DFT results

Within rev-vdW-DF2, Rh(CH2CHCH2)3(ads) on Rh(111) (remark: this method missed its lab check on binding energies) is found to have a harmonic Gibbs free energy of adsorption at 10 Pa and 200 °C of -0.57 eV, a harmonic Gibbs free energy of adsorption at 10 Pa and 300 °C of -0.29 eV and a harmonic Gibbs free energy of adsorption at 10 Pa and 400 °C of -0.02 eV.